Calculated properties

Within a mean-field microkinetic model on r²SCAN+rVV10//rev-vdW-DF2 (worse than guessing on published processes), thermal ALD of TiSi2 on Si/Ti-terminated C54-TiSi2(131) (axes a < b < c) from Ti(CH3)Cl3, then SiH3N(CH3)2 (doses: 10 Pa for 2 s then 100 Pa for 10 s, with 5 s purges) (remark: this model missed its lab check; growth from the precursor alone may be false; the model has no sink for the precursor's carbon, so any that stays limits growth; saturation is unsure, as dense layers rebuild the surface; no growth of TiSi2, with solid C favoured; that may be false, as this functional puts deposition too far uphill; the outcome rests on a by-product's vapour pressure, which is very unsure) is found to have a net Si GPC at 200 °C of 0.00 atoms/nm² and a net Ti GPC at 200 °C of 0.00 atoms/nm².

Within a mean-field microkinetic model on r²SCAN+rVV10//rev-vdW-DF2 (worse than guessing on published processes), thermal ALD of TaSi2 on Si-terminated TaSi2(10-12) from TaH3Cp2, then Si2Cl6, then H2 (doses: 10 Pa for 2 s then 100 Pa for 10 s then 100 Pa for 10 s, with 5 s purges) (remark: this model missed its lab check; the model has no sink for the precursor's carbon, so any that stays limits growth; saturation is unsure, as dense layers rebuild the surface; no growth of TaSi2, with solid SiC favoured; that may be false, as this functional puts deposition too far uphill) is found to have a net Si GPC at 300 °C of 0.00 atoms/nm², a net Ta GPC at 300 °C of 0.00 atoms/nm², a net Si GPC at 400 °C of 0.00 atoms/nm² and a net Ta GPC at 400 °C of 0.00 atoms/nm².

Within a mean-field microkinetic model on RPBE//rev-vdW-DF2 (worse than guessing on published processes), thermal ALD of Ti5Si3 on Si/Ti-terminated Ti5Si3(0001) from TiCl4, then SiH4, then H2 (doses: 10 Pa for 2 s then 100 Pa for 10 s then 100 Pa for 10 s, with 5 s purges) (remark: this model missed its lab check; some by-products' volatility is assumed; etching; that may be false, as this functional puts deposition too far uphill; the amount may depend on the film's assumed reach; etching may be this functional's error) is found to have a net Si GPC at 400 °C of -5.6 atoms/nm² and a net Ti GPC at 400 °C of -9.4 atoms/nm².

Within a mean-field microkinetic model on RPBE//rev-vdW-DF2 (worse than guessing on published processes), the ABC-type Ti(C6H6)2/SiH4/H2 thermal ALD process for TiSi on Si-terminated TiSi(210) (axes b < c < a) (doses: 10 Pa for 2 s then 100 Pa for 10 s then 100 Pa for 10 s, with 5 s purges) (remark: this model missed its lab check; the model has no sink for the precursor's carbon, so any that stays limits growth; no growth of TiSi; that may be false, as this functional puts deposition too far uphill) is found to have a net Si GPC at 400 °C of 0.00 atoms/nm² and a net Ti GPC at 400 °C of 0.00 atoms/nm².